DFT results

SrMg2Bi2 in P-3m1 was studied in r2SCAN and r2SCAN+rVV10, where its highest polar longitudinal frequency equals 247 cm-1.
Within r2SCAN, Sc2O3 (scandium(III) oxide) in R-3c, rhombohedral is found to have a highest polar longitudinal frequency of 729 cm-1.
EuCl3 in P21/m was studied in PBEsol+U, where its highest polar longitudinal frequency equals 262 cm-1.
Within r2SCAN, Cu2WO4 in P-1, triclinic is found to have a highest polar longitudinal frequency of 933 cm-1.
Ac2O3 in P-3m1 was studied in r2SCAN, where its highest polar longitudinal frequency equals 520 cm-1.
Within r2SCAN and r2SCAN+rVV10, Ag2P2O5F2 in C2/c is found to have a highest polar longitudinal frequency of 1294 cm-1.
Within r2SCAN, olivine-type LiInGeO4 is found to have a highest polar longitudinal frequency of 854 cm-1.
Within r2SCAN and r2SCAN+rVV10, RbPb2Br5 in I4/mcm, tetragonal is found to have a highest polar longitudinal frequency of 153 cm-1.